Computed values

With WC, we obtain for Ti2CuRuNi2Al2 (P4mm) (2 + 2 superlattice) a near-Fermi-level density of states (DOS, window half-width ≈ 0.4 eV) of 0.595 states/eV per atom, a spin polarization around the Fermi energy of 2.08 % and a largest atomic spin magnetic moment of 0.151 μ_B. With PET-OMAD-S (machine-learned potential), we obtain for BiLaCa (I4/mmm, no. 139) ((1,1) superlattice) a mean atomic volume of 33 Å³ per atom. With LDA, we obtain for Hf3Ta3Ti2 (Pmmm) (1 + 1 superlattice) a near-Fermi-level density of states (DOS, window half-width ≈ 0.4 eV) of 1.765 states/eV per atom and a largest atomic spin magnetic moment of 0.000 μ_B. With PBE+D3(BJ), we obtain for a sheet of nickel(II) bromide (bilayer, one layer rotated by 180°, Br directly above Br) a magnetization M of 0.7 μB/atom. Calculations on a sheet of platinum diselenide with LDA yield a valence band maximum below the vacuum level of 5.9 eV. Calculations on a sheet of VS2 (two layers, turned 180°, S over a hollow) with PBEsol yield a work function of 6.0 eV. Calculations on a sheet of BiSnSbTe4 (bilayer, 0° twist, Te over deeper-lying Te) with rev-vdW-DF2 (remark: doubtful) yield a valence band maximum below the vacuum level of 5.0 eV. With PBE, we obtain for ZnCdSeTe (R3m, no. 160) a formation energy from the elements of -0.6 eV/atom. With PBE, we obtain for Cd2ZnMgTe4 (P-4m2, no. 115) ((1,1) superlattice) (remark: doubtful: it includes the strain energy of another functional's geometry) a formation energy from the elements of -0.5 eV/atom. With PET-OMat-S (machine-learned potential), we obtain for AlGaInAs2Sb (Pmm2, no. 25) ((1,1) superlattice) a mean atomic volume of 28 Å³ per atom. Calculations on TaZrCN (R3m, no. 160) with r²SCAN yield a near-Fermi-level density of states (DOS, window half-width ≈ 0.4 eV) of 0.285 states/eV per atom. With PET-OMat-S (machine-learned potential), we obtain for Au2PtPd (P-6m2, no. 187) ((2,2) superlattice) a mean atomic volume of 17 Å³ per atom. With PBEsol, we obtain for Fe4Sb2TeSe (P-6m2, no. 187) ((2,2) superlattice) a formation energy from the elements of 0.0 eV/atom. With r²SCAN, we obtain for SnGeSi2O8 (Pm, no. 6) ((1,1) superlattice) a harmonic mean of the directional hole effective masses of 1.414 m_e. Calculations on Sn4Ni7 (P-6m2, no. 187) with PBE yield an a-axis lattice constant of 4.260 Å, a unit-cell parameter c of 10.42 Å, a ρ of 8.979 g/cc, a mean nearest-neighbour distance of 2.520 Å and an average distance between Sn and its 8 nearest neighbours of 2.660 Å. With PET-MAD-S 1.6 (machine-learned potential), we obtain for In2PSb (P-4m2, no. 115) a G_VRH of 24.34 GPa, a VRH-averaged elastic modulus E of 63.22 GPa, a C11 of 90.16 GPa, a C12 of 24.91 GPa, a C13 of 41.60 GPa and a C33 of 74.62 GPa. With PBEsol, we obtain for Al4Ni3CoSi4 (Cm, no. 8) ((2,2) superlattice) a near-Fermi-level density of states (DOS, window half-width ≈ 0.4 eV) of 0.378 states/eV per atom. Calculations on Sn2Si3Ge3 (Pm, no. 6) ((1,1) superlattice) with PBE yield a formation energy from the elements of 0.1 eV/atom. With r²SCAN, we obtain for Zr4CN3 (C2/m, no. 12) a formation energy from the elements of -1.8 eV/atom. With MACE-MPA-0 (machine-learned potential), we obtain for AlPtCoNb (Pmmm, no. 47) a formation energy from the elements of -0.5 eV/atom. Calculations on Mg2TeSe (P4/nmm) (2 + 2 superlattice) with PBE yield a formation energy from the elements of -1.0 eV/atom. Calculations on TiHfGe2 (Amm2, no. 38) with PET-MAD-S 1.6 (machine-learned potential) yield a formation energy from the elements of -0.4 eV/atom. Calculations on a sheet of niobium disulfide (2L, parallel orientation, S eclipsing S) with PBE+D3(BJ) yield an a-axis lattice constant of 3.306 Å, a mean nearest-neighbour distance of 2.467 Å, a thickness t measured between outermost atomic centres of 9.491 Å and a vertical separation of the two layer centers of 6.353 Å. With PBE+D3(BJ), we obtain for HfZrS2Se2 (Pm) an a-axis lattice constant of 5.943 Å, a unit-cell parameter b of 3.672 Å, a unit-cell parameter c of 6.354 Å, a ρ of 5.890 g/cc, a mean nearest-neighbour distance of 2.582 Å and a conventional unit-cell parameter β of 90.67 °. Calculations on Si3CSn2 (Cm, no. 8) with PBEsol yield a formation energy from the elements of 0.3 eV/atom. With rev-vdW-DF2, we obtain for WTaS4 (P-6m2, no. 187) a formation energy from the elements of -1.1 eV/atom. Calculations on Mg2PbHgSe4 (P3m1, no. 156) ((2,2) superlattice) with RPBE yield a calculated electronic band gap of 0.5 eV. Calculations on a sheet of Ga2TeSe (two layers, parallel, Te over Ga) with r²SCAN+D3(BJ) (remark: doubtful) yield a CBM depth below vacuum of 4.4 eV. Calculations on FeCoNi (I4mm) with PBEsol yield a mean atomic volume of 11 Å³ per atom. With LDA, we obtain for SnGaTi4 (P-6m2, no. 187) ((1,1) superlattice) a near-Fermi-level density of states (DOS, window half-width ≈ 0.4 eV) of 0.951 states/eV per atom. Calculations on SnAu2Lu2Ge (P3m1, no. 156) ((1,1) superlattice) with LDA yield a formation energy from the elements of -0.8 eV/atom. With HSE06, we obtain for Mg3P2 (Pn-3m) a calculated electronic band gap of 1.8 eV. In the lab, Mg3P2 (Ia-3) shows a band gap of 1.6 eV (approximate value).